Calculated properties

When Ca on Al's site in wurtzite AlN [P63mc] (charge -1) is calculated with DFT-r2SCAN, the distance between Ca and its 3 nearest N neighbours is 2.19 Å, the Ca–N stretching force constant for the 3 nearest N neighbors is 8.7 eV/Å², the 4th shortest Ca–N interatomic distance is 2.25 Å and the Ca–N stretching force constant for the 4th nearest N atom is 6.8 eV/Å².
We ran DFT-PBEsol on a Ca_Si center in β-Si3N4 (charge -2) (remark: its small supercell probably lowers the symmetry) and found that its distance between Ca and its 2 nearest N neighbours is 2.11 Å, its Ca–N stretching force constant for the 2 nearest N neighbors is 11.6 eV/Å², its Ca–N distance (3rd to 4th nearest N atoms) is 2.13 Å and its k_stretch(Ca–N) for the 3rd–4th nearest N is 10.4 eV/Å².